Pd12Te (R-3) by GGA-PBEsol → bulk modulus K 195 GPa
CoNi$_2$ (Immm, no. 71) by r²SCAN → bulk modulus K 223 GPa
AgAsO$_4$ (C2/c, no. 15) by r²SCAN+U → bulk modulus K 28 GPa
CsGa$_3$(SeO$_3$)$_2$F$_6$ (P6$_3$mc, no. 186) by r²SCAN+rVV10 → bulk modulus K 45 GPa